Simulation summary

compound; space group; system; method; remark; result; experiment
Al4NiTi; P-1; -; SevenNet-0 (machine-learned potential); -; "shear modulus (VRH average) 25.72 GPa; Young's modulus (Voigt–Reuss–Hill average) 71.25 GPa; ω_max(Γ) of the simulation cell 377.0 1/cm; ΔE relative to the F222 configuration -105.9 meV atom⁻¹; ν (Hill average) 0.385; isotropic aggregate V_P 5.929 km s⁻¹"; -
Ca2SiO4; I4/mmm; at 16 gigapascals; r²SCAN; -; "shear modulus (VRH average) 134.9 GPa; Young's modulus (Voigt–Reuss–Hill average) 341.8 GPa; single-crystal elastic constant C11 407.0 GPa; single-crystal elastic constant C12 152.2 GPa; single-crystal elastic constant C13 159.6 GPa"; Ca2SiO4 (phase not stated) at ambient pressure: Young's modulus = 140 GPa
Cu3Au4Co; P3m1; -; EAM (force field); -; "shear modulus (VRH average) 33.37 GPa; Young's modulus (Voigt–Reuss–Hill average) 93.22 GPa; single-crystal elastic constant C11 202.1 GPa; single-crystal elastic constant C12 145.5 GPa; single-crystal elastic constant C13 113.3 GPa; single-crystal elastic constant C33 207.9 GPa"; -
Hg2Cd4SeTe5; Cm; -; Stillinger-Weber (force field); -; "shear modulus (VRH average) 19.10 GPa; Young's modulus (Voigt–Reuss–Hill average) 50.07 GPa; ν (Hill average) 0.311; isotropic aggregate V_P 3.244 km s⁻¹; v_t (polycrystal) 1.699 km s⁻¹; Debye temperature derived from elastic moduli 176.8 K"; -
Zr2LaNaO6; R3; -; SevenNet-0+D3(BJ) (machine-learned potential); -; "shear modulus (VRH average) 60.29 GPa; Young's modulus (Voigt–Reuss–Hill average) 156.8 GPa; single-crystal elastic constant C11 242.7 GPa; single-crystal elastic constant C12 110.8 GPa; single-crystal elastic constant C13 84.62 GPa; single-crystal elastic constant C33 165.6 GPa"; -
Co5MoWTa; Amm2; -; PET-OMat-S (machine-learned potential); -; "shear modulus (VRH average) 63.72 GPa; Young's modulus (Voigt–Reuss–Hill average) 175.4 GPa; ν (Hill average) 0.377; isotropic aggregate V_P 5.087 km s⁻¹; v_t (polycrystal) 2.263 km s⁻¹; Debye temperature derived from elastic moduli 326.7 K"; -
MgCdY6Zn4; P4/mmm; -; MACE-MPA-0 (machine-learned potential); -; "shear modulus (VRH average) 27.74 GPa; Young's modulus (Voigt–Reuss–Hill average) 70.57 GPa; single-crystal elastic constant C11 76.57 GPa; single-crystal elastic constant C12 38.65 GPa; single-crystal elastic constant C13 41.91 GPa; single-crystal elastic constant C33 66.83 GPa"; -
In2Sc3N5; Immm; -; PET-MAD-S 1.6 (machine-learned potential); -; "shear modulus (VRH average) 127.8 GPa; Young's modulus (Voigt–Reuss–Hill average) 314.0 GPa; ν (Hill average) 0.229; isotropic aggregate V_P 7.721 km s⁻¹; v_t (polycrystal) 4.580 km s⁻¹; Debye temperature derived from elastic moduli 662.4 K"; -
SnAuZr; P63/mmc; -; PET-OMAD-S (machine-learned potential); -; "shear modulus (VRH average) 42.15 GPa; Young's modulus (Voigt–Reuss–Hill average) 113.1 GPa; energy relative to the Pnma phase 20.86 meV atom⁻¹; ν (Hill average) 0.342; isotropic aggregate V_P 3.934 km s⁻¹; v_t (polycrystal) 1.928 km s⁻¹"; -
Pb2Ta5C3; R-3m; -; PET-OMAD-S (machine-learned potential); -; "shear modulus (VRH average) 63.25 GPa; Young's modulus (Voigt–Reuss–Hill average) 169.3 GPa; single-crystal elastic constant C11 274.4 GPa; single-crystal elastic constant C12 105.2 GPa; single-crystal elastic constant C13 144.8 GPa; single-crystal elastic constant C33 234.6 GPa"; -
InSnAu2Co; P3m1; -; MACE-MPA-0 (machine-learned potential); -; "shear modulus (VRH average) 25.19 GPa; Young's modulus (Voigt–Reuss–Hill average) 68.41 GPa; single-crystal elastic constant C11 111.6 GPa; single-crystal elastic constant C12 69.16 GPa; single-crystal elastic constant C13 54.83 GPa; single-crystal elastic constant C33 141.0 GPa"; -
PdCo3Ca2Ge2P2; C2; -; PET-OMat-S (machine-learned potential); -; "shear modulus (VRH average) 51.79 GPa; Young's modulus (Voigt–Reuss–Hill average) 131.0 GPa; ν (Hill average) 0.265; isotropic aggregate V_P 5.223 km s⁻¹; v_t (polycrystal) 2.954 km s⁻¹; Debye temperature derived from elastic moduli 388.4 K"; -
Ga2MgSe2S2; C2; at the lattice parameters of MgAl2Se2S2; MACE-MPA-0+D3(BJ) (machine-learned potential); -; "shear modulus (VRH average) 21.00 GPa; Young's modulus (Voigt–Reuss–Hill average) 55.36 GPa; ν (Hill average) 0.318; isotropic aggregate V_P 4.418 km s⁻¹; v_t (polycrystal) 2.283 km s⁻¹; Debye temperature derived from elastic moduli 268.7 K"; -
AlIn4P4Sb; Imm2; -; r²SCAN; -; "shear modulus (VRH average) 33.18 GPa; Young's modulus (Voigt–Reuss–Hill average) 85.26 GPa; ν (Hill average) 0.285; empirical Vickers hardness estimate 5.011 GPa; isotropic aggregate V_P 4.875 km s⁻¹"; -
NbLuO4; P2/c; -; r²SCAN; -; "shear modulus (VRH average) 71.77 GPa; Young's modulus (Voigt–Reuss–Hill average) 188.9 GPa; ν (Hill average) 0.316; isotropic aggregate V_P 5.858 km s⁻¹; v_t (polycrystal) 3.040 km s⁻¹"; -
AlNbC2; P4/mmm; -; MACE-MPA-0 (machine-learned potential); -; "shear modulus (VRH average) 95.50 GPa; Young's modulus (Voigt–Reuss–Hill average) 250.3 GPa; single-crystal elastic constant C11 371.1 GPa; single-crystal elastic constant C12 161.2 GPa; single-crystal elastic constant C13 135.4 GPa; single-crystal elastic constant C33 374.4 GPa"; -
PtRu5CoW5; Imm2; -; SevenNet-l3i5 (machine-learned potential); -; "shear modulus (VRH average) 76.32 GPa; Young's modulus (Voigt–Reuss–Hill average) 210.1 GPa; ν (Hill average) 0.377; isotropic aggregate V_P 4.953 km s⁻¹; v_t (polycrystal) 2.204 km s⁻¹; Debye temperature derived from elastic moduli 301.7 K"; -
Zn5HgS6; P1; -; Stillinger-Weber (force field); doubtful: it relaxed to a cell whose proportions differ from the given one's by over 8%; "shear modulus (VRH average) 32.60 GPa; Young's modulus (Voigt–Reuss–Hill average) 90.97 GPa; ν (Hill average) 0.395; isotropic aggregate V_P 6.092 km s⁻¹; v_t (polycrystal) 2.535 km s⁻¹; Debye temperature derived from elastic moduli 316.5 K"; -
In4B3P6Sb; R3m; -; PET-OMat-S (machine-learned potential); -; "shear modulus (VRH average) 34.07 GPa; Young's modulus (Voigt–Reuss–Hill average) 88.43 GPa; single-crystal elastic constant C11 106.2 GPa; single-crystal elastic constant C12 49.79 GPa; single-crystal elastic constant C13 44.83 GPa; single-crystal elastic constant C33 177.3 GPa"; -
MoLi3O3H3; R3; -; vdW-DF; -; "shear modulus (VRH average) 19.56 GPa; Young's modulus (Voigt–Reuss–Hill average) 51.00 GPa; single-crystal elastic constant C11 94.84 GPa; single-crystal elastic constant C12 34.35 GPa; single-crystal elastic constant C13 18.77 GPa"; -
Al4Ni3Ag; P4/mmm; -; SevenNet-0 (machine-learned potential); -; "shear modulus (VRH average) 34.56 GPa; Young's modulus (Voigt–Reuss–Hill average) 95.98 GPa; single-crystal elastic constant C11 154.3 GPa; single-crystal elastic constant C12 133.0 GPa; single-crystal elastic constant C13 132.9 GPa; single-crystal elastic constant C33 195.2 GPa"; -
ZrMgS2; P63/mmc; at the lattice parameters of MgZrSe2; GGA-PBEsol; -; "shear modulus (VRH average) 42.74 GPa; Young's modulus (Voigt–Reuss–Hill average) 102.1 GPa; single-crystal elastic constant C11 111.6 GPa; single-crystal elastic constant C12 19.79 GPa; single-crystal elastic constant C13 26.09 GPa"; -
KHSe; P21/m; -; PET-MAD-S 1.6 (machine-learned potential); doubtful: it relaxed to a cell whose proportions differ from the given one's by over 8%; "shear modulus (VRH average) 9.44 GPa; Young's modulus (Voigt–Reuss–Hill average) 23.18 GPa; ν (Hill average) 0.228; isotropic aggregate V_P 3.232 km s⁻¹; v_t (polycrystal) 1.918 km s⁻¹; Debye temperature derived from elastic moduli 214.3 K"; -
PtCoFe14; I4/mmm; -; MACE-MPA-0 (machine-learned potential); -; "shear modulus (VRH average) 88.92 GPa; Young's modulus (Voigt–Reuss–Hill average) 232.9 GPa; single-crystal elastic constant C11 273.7 GPa; single-crystal elastic constant C12 166.7 GPa; single-crystal elastic constant C13 169.3 GPa; single-crystal elastic constant C33 276.3 GPa"; -
C10H7I2NO3S; P-1; -; SevenNet-0+D3(BJ) (machine-learned potential); doubtful: it relaxed to a cell whose proportions differ from the given one's by over 8%; "shear modulus (VRH average) 4.79 GPa; Young's modulus (Voigt–Reuss–Hill average) 12.85 GPa; ν (Hill average) 0.341"; -
Cs4RbKP2; P-62m; -; PET-OMat-S (machine-learned potential); -; "shear modulus (VRH average) 5.31 GPa; Young's modulus (Voigt–Reuss–Hill average) 13.68 GPa; single-crystal elastic constant C11 17.92 GPa; single-crystal elastic constant C12 8.81 GPa; single-crystal elastic constant C13 6.43 GPa; single-crystal elastic constant C33 18.24 GPa"; -
SrPb5Te6; C2/m; -; PET-OMat-S (machine-learned potential); -; "shear modulus (VRH average) 18.49 GPa; Young's modulus (Voigt–Reuss–Hill average) 47.65 GPa; ν (Hill average) 0.289; isotropic aggregate V_P 2.925 km s⁻¹; v_t (polycrystal) 1.595 km s⁻¹; Debye temperature derived from elastic moduli 160.4 K"; -
CuLi7; Fmmm; at the lattice parameters of Au7Cu; MACE-MPA-0 (machine-learned potential); -; "shear modulus (VRH average) 6.03 GPa; Young's modulus (Voigt–Reuss–Hill average) 16.47 GPa; ν (Hill average) 0.364; isotropic aggregate V_P 4.607 km s⁻¹; v_t (polycrystal) 2.127 km s⁻¹; Debye temperature derived from elastic moduli 275.1 K"; -
AgPt8; I4/mmm; -; SevenNet-l3i5 (machine-learned potential); -; "shear modulus (VRH average) 50.14 GPa; Young's modulus (Voigt–Reuss–Hill average) 138.8 GPa; single-crystal elastic constant C11 278.3 GPa; single-crystal elastic constant C12 133.7 GPa; single-crystal elastic constant C13 180.6 GPa; single-crystal elastic constant C33 246.7 GPa"; -
AgCu7; P2/m; -; PET-OMat-S (machine-learned potential); -; "shear modulus (VRH average) 40.48 GPa; Young's modulus (Voigt–Reuss–Hill average) 110.2 GPa; ν (Hill average) 0.361; isotropic aggregate V_P 4.529 km s⁻¹; v_t (polycrystal) 2.110 km s⁻¹; Debye temperature derived from elastic moduli 303.8 K"; -
KH2PO3Te; Cm; -; GGA-PBEsol; -; "shear modulus (VRH average) 13.37 GPa; Young's modulus (Voigt–Reuss–Hill average) 32.69 GPa; ν (Hill average) 0.223; isotropic aggregate V_P 3.443 km s⁻¹; v_t (polycrystal) 2.056 km s⁻¹"; -
Na3RuF7; Cm; -; SevenNet-l3i5 (machine-learned potential); -; "shear modulus (VRH average) 10.08 GPa; Young's modulus (Voigt–Reuss–Hill average) 27.00 GPa; ν (Hill average) 0.339; isotropic aggregate V_P 3.616 km s⁻¹; v_t (polycrystal) 1.784 km s⁻¹; Debye temperature derived from elastic moduli 244.8 K"; -